Calculated properties

[r2SCAN+D3(BJ)] VMoS2Se2 [R3m], (0001) biaxial strain, ε = -2.4%: mean density of states in a window of roughly ±0.2 eV centred on E_F = 0.126 states/eV per atom, spin polarization P close to the Fermi level = -56.55 %, maximum local spin moment = 0.969 μB, strain energy E_s = 16.83 meV per atom, mean in-plane stress (negative in compression) = -6.095 GPa
[HSE06] CoNi12Cu3 [P4/mmm]: mean density of states in a window of roughly ±0.4 eV centred on E_F = 0.416 states/eV per atom, spin polarization P close to the Fermi level = -44.27 %, maximum local spin moment = 2.350 μB
[PBEsol] SrCu [P6_3/mmc]: bulk modulus B_0 = 26 GPa
[r2SCAN+SOC] W2Co2NiRh [C2], (001) biaxial strain, ε = +1.6%: mean density of states in a window of roughly ±0.2 eV centred on E_F = 0.969 states/eV per atom, strain energy E_s = 10.62 meV per atom, mean in-plane stress (negative in compression) = 8.059 GPa